Calculated properties

[r2SCAN] MoRuK2O6 (P4/mmm): formation energy from the elements = -1.83 eV/atom
[r2SCAN] TaZrSi2 (Pmmm): formation energy from the elements = -0.34 eV/atom
[PBE] Fe2Co4InSi (R-3m) (remark: doubtful: it includes the strain energy of another functional's geometry): formation energy from the elements = -0.13 eV/atom
[PBE] Ti2CaSrO6 (Cmmm): formation energy from the elements = -3.14 eV/atom
[PBE] GaAlNAs (R3m): formation energy from the elements = -0.33 eV/atom
[PBEsol] AlIn2Sb3 (Cm), Cm chemical order, 39% hetero-pairs: formation energy from the elements = -0.08 eV/atom
[r2SCAN] PbSi4CGe4 (R3m): formation energy from the elements = 0.37 eV/atom
[r2SCAN+D4] AgNa2TlO2 (I4mm): formation energy from the elements = -0.93 eV/atom
[PBEsol] AuCuClI (Pmm2): formation energy from the elements = -0.11 eV/atom
[PBEsol] CuCrTiTe4 (Ima2): formation energy from the elements = -0.34 eV/atom
[r2SCAN] Ta2O5 (C2/m) (remark: doubtful: it includes the strain energy of another functional's geometry): formation energy from the elements = -3.10 eV/atom; vs lab value: Ta2O5 (phase not stated): formation enthalpy = -488.8 kcal/mol (298 K, combustion calorimetry)
[PBE] TiLa2SnO6 (R-3): formation energy from the elements = -2.78 eV/atom
[PET-OMat-S (machine-learned potential)] Cd2Mg2TeSe3 (R3m): formation energy from the elements = -0.85 eV/atom
[revTPSS] HfC (P63/mmc): formation energy from the elements = -0.78 eV/atom; vs lab value: HfC (B1, Fm-3m): formation enthalpy = -230.3 kJ/mol (298 K)
[SevenNet-l3i5 (machine-learned potential)] NiCo2Si6 (Immm): formation energy from the elements = -0.47 eV/atom
[PBEsol] MnCdTe2 (P-3m1) (remark: not the ground state): formation energy from the elements = -0.06 eV/atom
[rSCAN] Mo3WS8 (Imm2) (remark: doubtful: it includes the strain energy of another functional's geometry): formation energy from the elements = -0.97 eV/atom
[PBE] Ga3InAl2N6 (P31m) (remark: doubtful: it includes the strain energy of another functional's geometry): formation energy from the elements = -0.70 eV/atom
[optB88-vdW] Ga2InAl3N6 (P3m1) (remark: doubtful: it includes the strain energy of another functional's geometry): formation energy from the elements = -1.10 eV/atom
[LDA] SnSiO4 (F-43m) (remark: doubtful: it includes the strain energy of another functional's geometry): formation energy from the elements = -2.03 eV/atom
[PET-OMAD-S (machine-learned potential)] GaCuCs2Cl6 (P-3m1): formation energy from the elements = -1.39 eV/atom
[PBEsol] ZnBeS2 (P3m1): formation energy from the elements = -0.90 eV/atom
[r2SCAN] In2Zr3Pb3N2 (P-4m2) (remark: doubtful: it includes the strain energy of another functional's geometry): formation energy from the elements = -0.35 eV/atom
[PET-OMat-S (machine-learned potential)] AlCuIr (F-43m): formation energy from the elements = 0.00 eV/atom
[LAK] ZrHfO4 (Cmmm) (remark: doubtful: it includes the strain energy of another functional's geometry): formation energy from the elements = -3.86 eV/atom
[PET-MAD-S 1.6 (machine-learned potential)] Zn4PtSeTe4 (P4mm): formation energy from the elements = -0.10 eV/atom
[PBEsol] GeMoCSn (P3m1): formation energy from the elements = 0.77 eV/atom
[r2SCAN] C3Hf3N8 (Imm2): formation energy from the elements = -0.19 eV/atom
[PET-MAD-S 1.6 (machine-learned potential)] MoSeTe, sheet: formation energy from the elements = -0.28 eV/atom
[MACE-MPA-0+D3(BJ) (machine-learned potential)] ZnHg4Te5 (Imm2): formation energy from the elements = -0.15 eV/atom
[PBE+D3(BJ)] VMoS2Se2 (P-6m2): formation energy from the elements = -0.84 eV/atom
[PBEsol] FePd (Pm-3m) (remark: not the ground state): formation energy from the elements = 0.11 eV/atom